First-principles data

compound & space group & system & method & remark & result \\
\hline
Al4SeS3 & P1 & on the lattice of Ga4SeS3 & rev-vdW-DF2 & - & m_h* (harmonic average over directions) 0.490 mₑ \\
rhombohedral sulfur & - & - & r2SCAN & doubtful & m_h* (harmonic average over directions) 2.935 mₑ \\
tetragonal Mg2SnTe4 & I-42m & - & PBEsol & - & m_h* (harmonic average over directions) 0.491 mₑ; G_VRH 9.21 GPa; Young's modulus (Voigt–Reuss–Hill average) 23.91 GPa; elastic stiffness c11 26.48 GPa; elastic stiffness c12 10.89 GPa \\
trigonal BaAgAlF6 & P312 & - & LDA & doubtful & m_h* (harmonic average over directions) 7.913 mₑ \\
trigonal ZrTi2SnS8 & P3m1 & - & r2SCAN-L & - & m_h* (harmonic average over directions) 1.125 mₑ \\
Pb5ZnSeTe5 & P3m1 & - & TASK & - & m_h* (harmonic average over directions) 0.505 mₑ \\
Ba2ZrSnO6 & P4/mmm & - & r2SCAN & - & m_h* (harmonic average over directions) 1.414 mₑ \\
C22H12S2 & P21 & - & SCC-DFTB+LJ (tight binding) & - & m_h* (harmonic average over directions) 4.790 mₑ \\
cubic Y2MnS4 & Fd-3m & +3% uniaxial strain along [001] & rSCAN & - & m_h* (harmonic average over directions) 0.513 mₑ; largest local spin magnetic moment μ_spin 4.377 μB \\
tetragonal Ba2InO3Br & P4/nmm & - & optB88-vdW & - & m_h* (harmonic average over directions) 0.907 mₑ \\
n-butane (C4H10) & - & -3.6% biaxial strain in the (001) plane & SCC-DFTB+LJ (tight binding) & - & m_h* (harmonic average over directions) 3.755 mₑ \\
trigonal ordered Ga0.5Al0.5P0.5As0.5 & P3m1 & -1.5% biaxial strain in the (0001) plane & BEEF-vdW & - & m_h* (harmonic average over directions) 0.196 mₑ; strain energy 5.677 meV per atom; direction-averaged in-plane stress σ_ip (positive for tension) -2.721 GPa \\
rhombohedral RbTaI6 & R-3m & - & SCAN & - & m_h* (harmonic average over directions) 1.431 mₑ \\
rhombohedral SrCaNI & R-3m & - & r2SCAN & doubtful & m_h* (harmonic average over directions) 3.428 mₑ \\
orthorhombic ordered Rb2Zr0.5Ti0.5P2 & I222 & - & LDA & - & m_h* (harmonic average over directions) 0.351 mₑ \\
hexagonal LuNbN2 & P6_3/mmc & - & r2SCAN & - & m_h* (harmonic average over directions) 0.071 mₑ; G_VRH 185.4 GPa; Young's modulus (Voigt–Reuss–Hill average) 449.5 GPa; elastic stiffness c11 495.4 GPa; elastic stiffness c12 145.9 GPa \\